Simulation summary

According to G0W0@ωB97X-D3(BJ)//ωB97X-D3(BJ), gaseous Hf(GeH3)(NMe2)3 (name: tris(dimethylamido)(germyl)hafnium) (remark: not checked against measurements) has a binding energy of occupied level 7, counted from the highest, with levels of like energy grouped of 14.0 eV, a binding energy of occupied level 8, counted from the highest, with levels of like energy grouped of 15.2 eV, a binding energy of occupied level 9, counted from the highest, with levels of like energy grouped of 15.5 eV, a binding energy of occupied level 10, counted from the highest, with levels of like energy grouped of 15.6 eV, a binding energy of occupied level 11, counted from the highest, with levels of like energy grouped of 16.2 eV and a binding energy of occupied level 12, counted from the highest, with levels of like energy grouped of 16.8 eV.
At the G0W0@ωB97X-D3(BJ)//ωB97X-D3(BJ) level, gaseous Ru(CO)4(SMe2) (name: tetracarbonyl(dimethyl sulfide)ruthenium) (remark: not checked against measurements) shows a binding energy of occupied level 7, counted from the highest, with levels of like energy grouped of 14.5 eV, a binding energy of occupied level 8, counted from the highest, with levels of like energy grouped of 14.9 eV, a binding energy of occupied level 9, counted from the highest, with levels of like energy grouped of 15.2 eV, a binding energy of occupied level 10, counted from the highest, with levels of like energy grouped of 15.6 eV, a binding energy of occupied level 11, counted from the highest, with levels of like energy grouped of 15.7 eV and a binding energy of occupied level 12, counted from the highest, with levels of like energy grouped of 15.8 eV.
At the G0W0@ωB97X-D3(BJ)//ωB97X-D3(BJ) level, gaseous WSCl (name: chlorosulfidotungsten) (remark: not checked against measurements) shows a binding energy of occupied level 7, counted from the highest, with levels of like energy grouped of 12.5 eV, a binding energy of occupied level 8, counted from the highest, with levels of like energy grouped of 12.7 eV, a binding energy of occupied level 9, counted from the highest, with levels of like energy grouped of 13.9 eV, a binding energy of occupied level 10, counted from the highest, with levels of like energy grouped of 20.8 eV and a binding energy of occupied level 11, counted from the highest, with levels of like energy grouped of 24.9 eV.
At the G0W0@ωB97X-D3(BJ)//ωB97X-D3(BJ) level, gaseous TaCl4(OPh) (name: tetrachloro(phenoxo)tantalum) (remark: not checked against measurements) shows a binding energy of occupied level 7, counted from the highest, with levels of like energy grouped of 12.8 eV, a binding energy of occupied level 8, counted from the highest, with levels of like energy grouped of 12.9 eV, a binding energy of occupied level 9, counted from the highest, with levels of like energy grouped of 13.1 eV, a binding energy of occupied level 10, counted from the highest, with levels of like energy grouped of 13.2 eV, a binding energy of occupied level 11, counted from the highest, with levels of like energy grouped of 13.8 eV and a binding energy of occupied level 12, counted from the highest, with levels of like energy grouped of 13.9 eV.
At the G0W0@ωB97X-D3(BJ)//ωB97X-D3(BJ) level, gaseous HfMeF (name: fluoro(methyl)hafnium) (remark: not checked against measurements; the spin-orbit correction may lower a closed shell slightly too much) shows a binding energy of occupied level 7, counted from the highest, with levels of like energy grouped of 22.0 eV and a binding energy of occupied level 8, counted from the highest, with levels of like energy grouped of 35.1 eV.
According to G0W0@ωB97X-D3(BJ)//ωB97X-D3(BJ), gaseous GeCl2(NEt2) (name: dichloro(diethylamido)germanium) (remark: not checked against measurements) has a binding energy of occupied level 7, counted from the highest, with levels of like energy grouped of 12.1 eV, a binding energy of occupied level 8, counted from the highest, with levels of like energy grouped of 12.4 eV, a binding energy of occupied level 9, counted from the highest, with levels of like energy grouped of 12.4 eV, a binding energy of occupied level 10, counted from the highest, with levels of like energy grouped of 12.9 eV, a binding energy of occupied level 11, counted from the highest, with levels of like energy grouped of 12.9 eV and a binding energy of occupied level 12, counted from the highest, with levels of like energy grouped of 13.4 eV.
According to G0W0@ωB97X-D3(BJ)//ωB97X-D3(BJ), gaseous SiH(OH)3 (name: trihydroxysilane) has a binding energy of occupied level 7, counted from the highest, with levels of like energy grouped of 15.2 eV, a binding energy of occupied level 8, counted from the highest, with levels of like energy grouped of 18.2 eV and a binding energy of occupied level 9, counted from the highest, with levels of like energy grouped of 19.9 eV.
At the G0W0@ωB97X-D3(BJ)//ωB97X-D3(BJ) level, gaseous Mo(NCMe)2 (name: bis(acetonitrile)molybdenum) (remark: not checked against measurements) shows a binding energy of occupied level 7, counted from the highest, with levels of like energy grouped of 11.2 eV, a binding energy of occupied level 8, counted from the highest, with levels of like energy grouped of 11.8 eV, a binding energy of occupied level 9, counted from the highest, with levels of like energy grouped of 12.2 eV, a binding energy of occupied level 10, counted from the highest, with levels of like energy grouped of 12.5 eV, a binding energy of occupied level 11, counted from the highest, with levels of like energy grouped of 13.2 eV and a binding energy of occupied level 12, counted from the highest, with levels of like energy grouped of 13.7 eV.
According to G0W0@ωB97X-D3(BJ)//ωB97X-D3(BJ), gaseous Bi(OH) (name: hydroxobismuth) (remark: not checked against measurements) has a binding energy of occupied level 7, counted from the highest, with levels of like energy grouped of 15.3 eV, a binding energy of occupied level 8, counted from the highest, with levels of like energy grouped of 17.8 eV, a binding energy of occupied level 9, counted from the highest, with levels of like energy grouped of 19.2 eV and a binding energy of occupied level 10, counted from the highest, with levels of like energy grouped of 29.7 eV.
At the G0W0@ωB97X-D3(BJ)//ωB97X-D3(BJ) level, gaseous LuF (name: lutetium monofluoride) (remark: not checked against measurements) shows a binding energy of occupied level 7, counted from the highest, with levels of like energy grouped of 38.4 eV.
According to G0W0@ωB97X-D3(BJ)//ωB97X-D3(BJ), gaseous Co(CO)2(NO)(CNMe) (name: dicarbonyl(methyl isocyanide)(nitrosyl)cobalt) (remark: not checked against measurements; spin-contaminated) has a binding energy of occupied level 7, counted from the highest, with levels of like energy grouped of 13.2 eV, a binding energy of occupied level 8, counted from the highest, with levels of like energy grouped of 13.7 eV, a binding energy of occupied level 9, counted from the highest, with levels of like energy grouped of 14.1 eV, a binding energy of occupied level 10, counted from the highest, with levels of like energy grouped of 14.2 eV, a binding energy of occupied level 11, counted from the highest, with levels of like energy grouped of 14.4 eV and a binding energy of occupied level 12, counted from the highest, with levels of like energy grouped of 14.4 eV.
At the G0W0@ωB97X-D3(BJ)//ωB97X-D3(BJ) level, gaseous RhCp(py) (name: (cyclopentadienyl)(pyridine)rhodium) (remark: not checked against measurements) shows a binding energy of occupied level 7, counted from the highest, with levels of like energy grouped of 9.8 eV, a binding energy of occupied level 8, counted from the highest, with levels of like energy grouped of 10.8 eV, a binding energy of occupied level 9, counted from the highest, with levels of like energy grouped of 12.3 eV, a binding energy of occupied level 10, counted from the highest, with levels of like energy grouped of 13.0 eV, a binding energy of occupied level 11, counted from the highest, with levels of like energy grouped of 13.2 eV and a binding energy of occupied level 12, counted from the highest, with levels of like energy grouped of 13.8 eV.
According to G0W0@ωB97X-D3(BJ)//ωB97X-D3(BJ), gaseous 1,3-C4H6 (name: 1,3-butadiene) has a binding energy of occupied level 7, counted from the highest, with levels of like energy grouped of 16.2 eV, a binding energy of occupied level 8, counted from the highest, with levels of like energy grouped of 18.7 eV and a binding energy of occupied level 9, counted from the highest, with levels of like energy grouped of 20.0 eV.
At the G0W0@ωB97X-D3(BJ)//ωB97X-D3(BJ) level, gaseous NbBr5 (name: niobium pentabromide) (remark: not checked against measurements) shows a binding energy of occupied level 7, counted from the highest, with levels of like energy grouped of 13.3 eV, a binding energy of occupied level 8, counted from the highest, with levels of like energy grouped of 23.8 eV, a binding energy of occupied level 9, counted from the highest, with levels of like energy grouped of 24.4 eV and a binding energy of occupied level 10, counted from the highest, with levels of like energy grouped of 24.7 eV.
According to G0W0@ωB97X-D3(BJ)//ωB97X-D3(BJ), gaseous Al(OH2) (name: aquaaluminium) (remark: not checked against measurements; a structure keeps a stray imaginary mode) has a binding energy of occupied level 7, counted from the highest, with levels of like energy grouped of 34.1 eV.
According to G0W0@ωB97X-D3(BJ)//ωB97X-D3(BJ), gaseous Ru(allyl)I(CO)3 (name: (allyl)tricarbonyliodoruthenium) (remark: not checked against measurements) has a binding energy of occupied level 7, counted from the highest, with levels of like energy grouped of 14.0 eV, a binding energy of occupied level 8, counted from the highest, with levels of like energy grouped of 15.3 eV, a binding energy of occupied level 9, counted from the highest, with levels of like energy grouped of 16.2 eV, a binding energy of occupied level 10, counted from the highest, with levels of like energy grouped of 16.3 eV, a binding energy of occupied level 11, counted from the highest, with levels of like energy grouped of 16.6 eV and a binding energy of occupied level 12, counted from the highest, with levels of like energy grouped of 17.1 eV.